Calculated properties

r2SCAN+U+rVV10 gives Ag<sub>2</sub>Cl<sub>6</sub>Na<sub>2</sub>Ni (C2/m) an electron mass (along b) of 12 m_e and an electron mass (at 2° from [101]) of 34 m_e.

r2SCAN+rVV10 gives InCmBr6 (C2) an electron mass (at 10° from [101]) of 0.66 m_e, an electron mass (along b) of 0.81 m_e and an electron mass (at 12° from [10−1]) of 1.6 m_e.

r2SCAN+rVV10 predicts that BaPuCl6 (R-3) has an electron mass (along c) of 23 m_e.

r2SCAN meta-GGA predicts that TlGaGeF6 (C2) has an electron mass (at 12° from c) of 1.8 m_e, an electron mass (at 12° from the normal to the bc plane) of 2.6 m_e and an electron mass (along b) of 3.4 m_e.